ZrSSe (space group C2/m, #12) | r2SCAN+rVV10 | density 4.466 g/cm³ | mean distance to the nearest neighbour 2.608 Å | lattice constant a 12.61 Å | lattice constant b 3.731 Å | lattice constant c 6.462 Å | β of the conventional cell 98.37 °
Cu2Zn3 (space group R-3m) | r2SCAN | density 8.444 g/cm³ | mean distance to the nearest neighbour 2.510 Å | lattice constant a 4.157 Å | lattice constant c 12.74 Å | mean distance from the Cu site to its 14 nearest neighbours 2.716 Å
Ag2GeS2Te (space group Cmc2_1, #36) | HSE06 | density 5.202 g/cm³ | mean distance to the nearest neighbour 2.386 Å | lattice constant a 12.10 Å | lattice constant b 7.297 Å | lattice constant c 6.942 Å | mean distance from Te to its 4 nearest neighbours 2.739 Å
GaAlB2Sb4 (space group Pmm2) | r2SCAN | density 5.377 g/cm³ | mean distance to the nearest neighbour 2.422 Å | lattice constant a 3.998 Å | lattice constant b 7.996 Å | lattice constant c 5.848 Å | mean distance from Al to its 4 nearest neighbours 2.608 Å
K2PdS2 (space group Cmc2_1, #36) | r2SCAN | density 3.317 g/cm³ | mean distance to the nearest neighbour 2.700 Å | lattice constant a 3.625 Å | lattice constant b 11.57 Å | lattice constant c 11.88 Å | mean distance from Pd to its 4 nearest neighbours 2.383 Å
Zn2OS (space group I-42d, #122) | HSE06 | density 4.806 g/cm³ | mean distance to the nearest neighbour 2.088 Å | lattice constant a 4.998 Å | lattice constant c 9.896 Å | mean distance from Zn to its 2 nearest neighbours 2.007 Å
MgHfPtZn (space group F-43m, #216), (001) in-plane biaxial strain of +0.75% | r2SCAN | density 11.35 g/cm³ | mean distance to the nearest neighbour 2.803 Å | shortest distance from Hf to its first shell of neighbours 2.803 Å | longest distance from Hf to its first shell of neighbours 2.803 Å | strain normal to the (001) plane -1.066 %
LaAg2HgSi (space group I4mm, #107) | r2SCAN | density 8.821 g/cm³ | mean distance to the nearest neighbour 2.717 Å | lattice constant a 4.449 Å | lattice constant c 11.10 Å | mean distance from the Ag site to its 4 nearest neighbours 2.689 Å
WCo (space group P4/mmm, #123) | r2SCAN | density 15.69 g/cm³ | mean distance to the nearest neighbour 2.621 Å | lattice constant a 2.646 Å | lattice constant c 3.671 Å | mean distance from the Co site to its 12 nearest neighbours 2.629 Å
Ba2Ca2Sb2O (space group I4/mmm) | r2SCAN | density 4.779 g/cm³ | mean distance to the nearest neighbour 2.836 Å | lattice constant a 4.904 Å | lattice constant c 17.75 Å | mean distance from the Sb site to its 9 nearest neighbours 3.460 Å
Sc3Pd2Pt (space group P4/mmm, #123) | r2SCAN | density 8.435 g/cm³ | mean distance to the nearest neighbour 2.845 Å | lattice constant a 3.279 Å | lattice constant c 9.939 Å | mean distance from the Pt site to its 8 nearest neighbours 2.837 Å
CdGa2Te2Se2 (space group C2, #5) | PBEsol | density 5.562 g/cm³ | mean distance to the nearest neighbour 2.521 Å | lattice constant a 8.261 Å | lattice constant b 11.18 Å | lattice constant c 5.894 Å | β of the conventional cell 133.2 °
BaLaSc2O6 (space group Fm-3m, #225) | r2SCAN | density 5.535 g/cm³ | mean distance to the nearest neighbour 2.224 Å | lattice constant a 8.216 Å | mean distance from the Sc site to its 6 nearest neighbours 2.054 Å
ZnInGaTe2S2 (space group P1, #1) | HSE06 | density 4.909 g/cm³ | mean distance to the nearest neighbour 2.436 Å | lattice constant a 5.588 Å | lattice constant b 5.824 Å | lattice constant c 7.021 Å | mean distance from Te to its 3 nearest neighbours 2.696 Å
Mg3Hf5Zr (space group Cm, #8) | PBEsol | density 8.824 g/cm³ | mean distance to the nearest neighbour 3.053 Å | lattice constant a 5.490 Å | lattice constant b 9.508 Å | lattice constant c 7.837 Å | β of the conventional cell 103.5 °
ordered SnSe0.5Te0.5 (space group Pmmn, #59) | r2SCAN | density 6.197 g/cm³ | mean distance to the nearest neighbour 3.035 Å | lattice constant a 4.376 Å | lattice constant b 6.217 Å | lattice constant c 8.745 Å | mean distance from the Sn site to its 6 nearest neighbours 3.100 Å
BaLaRh2Ge2 (space group P4mm, #99) | r2SCAN | density 7.129 g/cm³ | mean distance to the nearest neighbour 2.734 Å | lattice constant a 4.228 Å | lattice constant c 8.174 Å | mean distance from the Rh site to its 4 nearest neighbours 2.509 Å
ordered Mg0.5Zn0.5Hf1.5Zr0.5 (space group I4/mmm, #139) | PBEsol | density 9.604 g/cm³ | mean distance to the nearest neighbour 2.972 Å | lattice constant a 4.457 Å | lattice constant c 24.94 Å | mean distance from Zr to its 12 nearest neighbours 3.027 Å | mean distance from Hf to its 12 nearest neighbours 3.106 Å
Cu2Ge2STe3 (space group R3m) | r2SCAN | density 6.654 g/cm³ | mean distance to the nearest neighbour 2.732 Å | lattice constant a 3.907 Å | lattice constant c 38.91 Å | mean distance from the Cu site to its first shell of neighbours 2.693 Å
ordered In0.5Al0.5GaO3 (space group Cm, #8) | HSE06 | density 5.669 g/cm³ | mean distance to the nearest neighbour 1.876 Å | lattice constant a 12.43 Å | lattice constant b 3.091 Å | lattice constant c 5.913 Å | β of the conventional cell 103.3 °
Ta4Nb2C5N (space group Cm) | r2SCAN | density 11.94 g/cm³ | mean distance to the nearest neighbour 2.240 Å | lattice constant a 6.063 Å | lattice constant b 5.727 Å | lattice constant c 8.024 Å | β of the conventional cell 100.9 °
Rb2AuI (space group R-3m, #166) | r2SCAN | density 4.422 g/cm³ | mean distance to the nearest neighbour 3.563 Å | lattice constant a 5.081 Å | lattice constant c 24.93 Å | mean distance from the I site to its 6 nearest neighbours 3.663 Å
Pd2Cu (space group P6_3/mmc, #194) | r2SCAN | density 11.00 g/cm³ | mean distance to the nearest neighbour 2.615 Å | lattice constant a 2.719 Å | lattice constant c 13.03 Å | mean distance from the Pd site to its 12 nearest neighbours 2.717 Å
Ca3Nb2O8 (space group C2/m, #12) | r2SCAN | density 3.804 g/cm³ | mean distance to the nearest neighbour 1.944 Å | lattice constant a 10.42 Å | lattice constant b 5.917 Å | lattice constant c 6.682 Å | β of the conventional cell 113.1 ° [measured: Ca3Nb2O8 (phase not stated): density 4.23 g/cm³]